{"compound": "α-Si3N4", "space_group": "P31c", "system": "Zn substituting for Si (site 1 of 2), 1 in 12", "method": "PBEsol", "remark": "doubtful: the moment doesn't fit the electron count, so bands are partly filled on this k-mesh", "net spin magnetisation per cell [μB]": 1.53, "max. atomic spin moment ms [μB]": 0.290}
{"compound": "LaY4Ag", "space_group": "P4/mmm", "method": "rev-vdW-DF2", "remark": "doubtful: it includes the strain energy of another functional's geometry", "heat of formation [eV/atom]": -0.1}